Simulation summary

Within MACE-MPA-0 (machine-learned potential), Mg2CdZn2S5 (Imm2) (remark: without LO-TO splitting) is found to have a highest zone-center phonon of 370 cm⁻¹. Within DFT-PBEsol, MgLi (Pm3̄m) (in the MgAg lattice) is found to have a bulk modulus of 41 GPa.